* monoclinic ZrO2 in P21/c, Mg on Zr's site next to Ta on Zr's site, charge 0, spin 1/2, about C1 symmetry, nucleus: Ta with 7 O at 1.87 to 2.29 Å, part of the defect, 4.26 Å from the atom with the most spin: HSE06 (remark: transition-metal guests' couplings missed their lab check; this charge is never the stable one; the PAW potential made test molecules' isotropic parts too large; the isotropic part lacks core polarization; in a test radical the isotropic part was over 25% off the all-electron value) isotropic ¹⁸¹Ta hyperfine coupling a -0.34 MHz
* alpha-Al$_{2}$O$_{3}$ in R$\bar{3}$c, Ta$_{Al}$, charge +1, spin 1/2, about C1 symmetry, nucleus: Ta with 6 O at 1.91 to 2.09 Å, part of the defect and with the most spin: PBEsol on HSE06 geometries (remark: transition-metal guests' couplings missed their lab check; much of the isotropic part may be the PAW potential's error; the PAW potential made test molecules' isotropic parts too large; the orbital term is left out, and may be large; the isotropic part lacks core polarization) isotropic ¹⁸¹Ta hyperfine coupling a -325 MHz